DFT results

Within DD-r2SCAN, the complex formed by interstitial hydrogen and hafnium-site tantalum in monoclinic HfO2 (No. 14) (spin-polarized, total moment 1 μB at charge state -1 and 2 μB at charge state -2, not the lowest-energy structure but a metastable one at charge state -1) (remark: the pair isn't bound at some charges; such values missed their lab check) is found to have a vertical photoionization energy (electron release from charge -2) of 1.80 eV.